Computed values

## MoTe<sub>2</sub>, 2D sheet
DFT-PBE results
EA: 3.74 eV

## Bi<sub>2</sub>S<sub>3</sub>, 2D sheet, two layers, parallel, S over a deeper S
PET-OMAD-S+D3(BJ) (machine-learned potential) results
adhesion energy between the two layers: 0.544 J/m2

## PtS<sub>2</sub>, 2D sheet, two layers, turned 180°, S over S
DFT (r2SCAN) results
IP: 6.33 eV

## GeSb<sub>2</sub>Te<sub>4</sub>, 2D sheet, two layers, turned 180°, Te over Te
DFT (LDA) results
computed VBM–CBM gap: 0.00 eV

## ZrSSe, 2D sheet, two layers, parallel, Se over Se
PBE+D3(BJ) results
IP: 5.74 eV

## hexagonal PdAu in No. 187
DFT-PBEsol results
volume: 15.8 Å^3/atom

## SnSTe, sheet, two layers, parallel, Te over S
rev-vdW-DF2 results
remark: doubtful
electron work function: 5.74 eV

## BiInSeTe<sub>2</sub>, 2D sheet
SCAN results
remark: doubtful
IP: 5.67 eV